## monoclinic Ag₂SO₃ (001) [P2₁/c, no. 14], 4.7 Å thin film
WC results
theoretical Eg^dir: 3.079 eV
experimental value: bulk Ag2SO3 (P21/c): optical gap = 3.31 eV (powder, UV-vis diffuse reflectance)

## Hf₂SnS₅Se, isolated sheet
DFT-PBEsol results
E_vac − E_VBM: 6.2 eV

## Zn3HgSe2Te2 [Cm]
Stillinger-Weber (force field) results
Hill shear modulus: 24.94 GPa
Hill-averaged Young's modulus: 65.96 GPa
max. Γ phonon freq. (computed cell): 308.4 cm⁻¹
formation energy referenced to the I-42m phases of Hg₂SeTe and Zn₂SeTe: 7.460 meV per atom
Poisson's ratio (Hill): 0.322
polycrystalline longitudinal sound velocity: 3.893 km/s

## rhombohedral Tl₂ZrBr₆ [R-3, no. 148], isolated sheet, number of layers: 2
DFT-HSE06 results
E_vac − E_VBM: 7.3 eV

## tetragonal Sr₂Ag₃Zn₄Sn [P-4m2, no. 115]
DFT-HSE06 results
near-Fermi-level density of states (DOS, window half-width ≈ 0.4 eV): 0.389 states/eV per atom

## Ti3Mo3Al2 [R32], (10-10) surface, 6.1 Å film
r2SCAN+SOC results
theoretical energy band gap: 0.0 eV

## orthorhombic Rb₂CuCl₂Br₂ (001) [Cmce, no. 64], 3.6 Å thin film
DFT-r2SCAN results
E_vac − E_VBM: 6.0 eV

## hexagonal Ru₂CoNi (11-20) [P-6m2, no. 187], 3.9 Å thin film
PBEsol+DMFT results
largest persistent d-electron local moment in the paramagnet: 1.219 μ_B
largest unscreened (instantaneous) d-shell local moment: 1.778 μ_B
ratio of the quasiparticle effective mass to the band mass: 2.220

## monoclinic Co₂Cu₅ [C2/m, no. 12]
EAM (force field) results
average volume per atom: 12 Å^3/atom

## cubic InTe [Fm-3m, no. 225], substitutional I on the Te site (I_Te), 1 out of 16
DFT-HSE06 results
near-Fermi-level density of states (DOS, window half-width ≈ 0.4 eV): 0.401 states/eV per atom

## rhombohedral Cr₂Hf₂C₃ [R3m, no. 160], substitutional Sc on the Hf site (Sc_Hf) (3-fold site), doped with 12.5% scandium
DFT-r2SCAN results
near-Fermi-level density of states (DOS, window half-width ≈ 0.4 eV): 0.243 states/eV per atom
spin polarization near the Fermi level: 14.14 %
net magnetic moment of the simulation cell (spin only): 17.13 μ_B
largest atomic spin magnetic moment: 2.362 μ_B

## HfNH [F-43m]
DFT-PBEsol results
average volume per atom: 10 Å^3/atom

## hexagonal Sc₅Sn₃ [P6₃/mcm, no. 193], substitutional Ge on the Sn site (Ge_Sn), doped with 16.7% germanium
DFT-HSE06 results
near-Fermi-level density of states (DOS, window half-width ≈ 0.4 eV): 0.471 states/eV per atom

## Sn2HgS3 [I4/mmm], (100) surface, 3.9 Å film
DFT-PBEsol results
electron affinity χ: 4.3 eV

## tetragonal Cs₄RhO₄ (100) [I4/m, no. 87], 4.3 Å thin film
DFT-r2SCAN results
remark: not the ground state
largest atomic spin magnetic moment: 1.442 μ_B

## monoclinic RbAgSe₃ [C2/c, no. 15]
HSEsol results
theoretical widest DOS gap near the Fermi level EF: 1.200 eV
theoretical E_gap (HOMO-LUMO): 1.200 eV